{"compound": "TlIF6", "space_group": "R-3m", "method": "PBEsol", "heat of formation [eV/atom]": -1.68}
{"compound": "InBAs2", "space_group": "R3m", "method": "LDA", "remark": "doubtful: it includes the strain energy of another functional's geometry", "heat of formation [eV/atom]": 0.24}
{"compound": "AlCu7", "space_group": "P-6m2", "method": "OFR2", "remark": "doubtful: it includes the strain energy of another functional's geometry", "heat of formation [eV/atom]": -0.09}
{"compound": "MgScRhPt", "space_group": "P-42m", "method": "MACE-MPA-0 (machine-learned potential)", "heat of formation [eV/atom]": -0.95}
{"compound": "BaHfS3", "space_group": "R-3", "method": "LDA", "remark": "doubtful: it includes the strain energy of another functional's geometry", "heat of formation [eV/atom]": -1.93}
{"compound": "Ni2RhAl5", "space_group": "Imm2", "method": "SevenNet-l3i5 (machine-learned potential)", "heat of formation [eV/atom]": -0.55}
{"compound": "LaMnIn5", "space_group": "P4/mmm", "method": "AM05", "remark": "doubtful: it includes the strain energy of another functional's geometry", "heat of formation [eV/atom]": -0.24}
{"compound": "cubic perovskite PbHfO3", "method": "MS2", "heat of formation [eV/atom]": -2.48}
{"compound": "MnCo3", "space_group": "P-6m2", "method": "LDA", "remark": "doubtful: it includes the strain energy of another functional's geometry", "heat of formation [eV/atom]": -0.02}
{"compound": "LaScRh2Te2", "space_group": "P-4m2", "method": "r2SCAN", "heat of formation [eV/atom]": -1.20}
{"compound": "RbBrF2", "space_group": "R-3m", "method": "SevenNet-l3i5 (machine-learned potential)", "remark": "doubtful: it relaxed to a cell whose proportions differ from the given one's by over 8%", "heat of formation [eV/atom]": -1.78}
{"compound": "anti-CdI2-type Ti2O", "method": "r2SCAN", "heat of formation [eV/atom]": -2.01}
{"compound": "Mn2CuNiSe4", "space_group": "P-42m", "method": "PBEsol", "heat of formation [eV/atom]": -0.25}
{"compound": "Al4SeS3", "space_group": "Cm", "method": "rev-vdW-DF2", "heat of formation [eV/atom]": -0.93}
{"compound": "LaScPtPdZn4", "space_group": "Amm2", "method": "LDA", "remark": "doubtful: it includes the strain energy of another functional's geometry", "heat of formation [eV/atom]": -0.56}
{"compound": "Ni3Cu2Al", "space_group": "C2/m", "method": "HSE06", "remark": "doubtful: it includes the strain energy of another functional's geometry", "heat of formation [eV/atom]": -0.21}
{"compound": "NpSeO5", "system": "freestanding sheet", "method": "SOGGA", "heat of formation [eV/atom]": -1.84}
{"compound": "Ag4InSn2Sb", "space_group": "Pmm2", "method": "SCAN+rVV10", "remark": "doubtful: it includes the strain energy of another functional's geometry", "heat of formation [eV/atom]": 0.09}
{"compound": "Ni3Cu2Co2", "space_group": "C2/m", "method": "PBEsol", "heat of formation [eV/atom]": 0.05}
{"compound": "LaSn2NbO6", "space_group": "R-3", "method": "r2SCAN", "heat of formation [eV/atom]": -2.44}
{"compound": "MgSc2Co", "space_group": "P4/mmm", "method": "revTPSS", "remark": "doubtful: the cell isn't fully relaxed", "heat of formation [eV/atom]": -0.21}
{"compound": "La3GeS2", "space_group": "C2/m", "system": "ordered, space group C2/m", "method": "HSE06", "remark": "doubtful: it includes the strain energy of another functional's geometry", "heat of formation [eV/atom]": -1.94}
{"compound": "Ir2Co8Ni", "space_group": "C2/m", "method": "r²SCAN+rVV10", "remark": "doubtful: it includes the strain energy of another functional's geometry", "heat of formation [eV/atom]": 0.02}
{"compound": "TaMoAuAl5", "space_group": "Pmm2", "method": "PET-MAD-S 1.6 (machine-learned potential)", "heat of formation [eV/atom]": -0.35}